* bare Ru(0001) surface, reaction CH3O3S* → CH3O2S* + O* at a full inhibitor layer of methanesulfonic acid (bound by MeSO3H → CH3SO3* + ½ H2; 5.7 per nm²), 1.57 nm² supercell: transition-state theory on r2SCAN+rVV10 (remark: this method missed its lab check on layers' densities and losses; faster ways of decomposing weren't searched; the product can fall back, so it assumes a further step that takes 1 s; the products may lie far above their lowest places; with estimated vibrations) lg(r_net / s⁻¹) per site, competing pathways excluded, T = 150 °C -16.4, lg(r_net / s⁻¹) per site, competing pathways excluded, T = 250 °C -13.0, lg(r_net / s⁻¹) per site, competing pathways excluded, T = 350 °C -10.6, lg(r_net / s⁻¹) per site, competing pathways excluded, T = 450 °C -9.0
* amorphous SiO2 with 4.1×10¹⁴ OH/cm², reaction [C4H12NSi]* + CoCp(CO)2 → [C4H12NSi]Co(C5H5)(CO)* + CO (CoCp(CO)2 = dicarbonyl(cyclopentadienyl)cobalt) at a full inhibitor layer of bis(dimethylamino)dimethylsilane (bound by SiMe2(NMe2)2 + H* → SiC4H12N* + C2H7N; 2.1 per nm²), less one molecule per cell,, cell footprint 1.45 nm², gas pressure set to 10 Pa: transition-state theory on rev-vdW-DF2//r2SCAN+rVV10 (remark: not checked against measurements; one patch of a glass that a learned potential made; the reference layer relaxed to a lower form; the slab has a lower form; with estimated vibrations) lg(r_net / s⁻¹) per site, competing pathways excluded, T = 150 °C -16.5, lg(r_net / s⁻¹) per site, competing pathways excluded, T = 250 °C -13.5, lg(r_net / s⁻¹) per site, competing pathways excluded, T = 350 °C -11.3
* TiN (100), bare, reaction [C8H17S]* + Ru(EtCp)2 → EtCp* + [C8H17S]Ru(EtCp) (Ru(EtCp)2 = bis(ethylcyclopentadienyl)ruthenium) at a full inhibitor layer of 1-octanethiol (bound by OctSH → C8H17S* + ½ H2; 5.6 per nm²), less one molecule per cell,, cell footprint 1.78 nm², gas pressure set to 10 Pa: transition-state theory on r2SCAN+rVV10 (remark: not checked against measurements; from a constrained structure, not a true saddle; the final products' energy is unknown; the reference layer relaxed to a lower form; with estimated vibrations) lg(r_net / s⁻¹) per site, competing pathways excluded, T = 150 °C -90.4, lg(r_net / s⁻¹) per site, competing pathways excluded, T = 250 °C -73.3, lg(r_net / s⁻¹) per site, competing pathways excluded, T = 350 °C -61.6
* amorphous HfO2 with 6.7×10¹⁴ OH/cm², reaction O-H* + Hf(NMe2)4 → O-Hf(NMe2)3* + HNMe2 (Hf(NMe2)4 = tetrakis(dimethylamido)hafnium) at a full inhibitor layer of dichlorodimethylsilane (bound by SiMe2Cl2 + H* → SiC2H6Cl* + HCl; 3.3 per nm²), cell footprint 1.19 nm², gas pressure set to 10 Pa: transition-state theory on ωB97M-V//r2SCAN+rVV10 (remark: not checked against measurements; one patch of a glass that a learned potential made; with estimated vibrations) log k (base 10, k in s⁻¹) for the surface reaction from the adsorbed state at 250 °C -17.3
* bare Cu(111) surface, bis(cyclopentadienyl)dimethylhafnium adsorbed on a full inhibitor layer of pyridine (bound by pyridine → C5H4N* + ½ H2; 4.7 per nm²), 1.48 nm² supercell: rev-vdW-DF2//r2SCAN+rVV10 (remark: not checked against measurements) adsorption energy for molecular (undissociated) adsorption, negative if favorable -0.54 eV
* W(110), with half a layer of O in threefold hollows (2×1), reaction Ru(EtCp)2 → C14H17Ru* + H* (by C-H scission, on the surface's metal atoms; Ru(EtCp)2 = bis(ethylcyclopentadienyl)ruthenium), 1.13 nm² cell: RPBE//r2SCAN+rVV10 (remark: r2SCAN+rVV10 missed its lab check on barriers) energy barrier with respect to the adsorbed state 1.15 eV, E_TS relative to the separated reactants 1.64 eV